Simulation summary

r2SCAN+rVV10 predicts that monoclinic Li2 Ni1 O8 Y4 [No. 12] has a V/N of 12.4 Å^3/atom.

r2SCAN+U predicts that tetragonal F6 Ni2 Pd1 [No. 136] has a formation enthalpy of -2.00 eV per atom.

PBEsol+U+V (U and V by linear response) gives Li2FeSiO4 [I212121] (element: Fe) a largest magnetic moment on any atom calculated with PBEsol+U+V of 3.32 Bohr magnetons.

r2SCAN gives tetragonal Fe1 Mn2 Pt4 Zr1 [No. 139] a maximum local magnetic moment of 4.06 Bohr magnetons and a spin polarization ratio at the Fermi energy (absolute value) of 29 %.

r2SCAN gives rhombohedral Re1 Zn1 [No. 166] a calculated energy gap of 0.00 eV.

r2SCAN+rVV10 predicts that Ba2Pd4GaSn [Pmm2] has a density ρ of 7.59 g/cm^3, a cohesive energy (E$_{coh}$) of 4.32 eV per atom and an electronic density of states at the Fermi level N(E$_F$) of 0.372 per eV per atom.

DD-RSH-CAM with spin-orbit coupling predicts that orthorhombic dirubidium peroxide [No. 71] has a calculated energy gap of 6.05 eV.

r2SCAN+D4 predicts that triclinic P6 S19 [No. 1] has a V/N of 26.7 Å^3/atom.